First-principles data

According to HSE, Be_{i}-Mn_{Ga} in gallium nitride (GaN) (charge +2, spin 2, about Cs symmetry, nucleus: Ga with 4 N at 1.94 to 1.98 Å, 3.15 Å from the atom with the most spin, mean of 2 alike) (remark: the isotropic part lacks core polarization) has a ⁶⁹Ga isotropic hyperfine coupling of 9.05 MHz and a Ga-69 dipolar hyperfine constant A_dip (A∥ = A_iso + 2A_dip) of 0.61 MHz.